Calculated properties

## α-quartz SiO2(0001) with a surface F density of 9.7 nm⁻², etch step (*O)2SiF2 + CH3F(g) → (*O)SiF3 + *OCH3 (CH3F breaking the Si-O back bond), 1.44 nm² cell
HSE06-D3(BJ)//r2SCAN+rVV10 results
remark: r2SCAN+rVV10 missed its lab check on barriers
activation energy from the adsorbed state: 2.99 eV
E(TS) − E(separated reactants): 2.83 eV
energy barrier for the reverse reaction: 2.29 eV
overall forward barrier (maximum energy rise between any two states in reaction order): 2.99 eV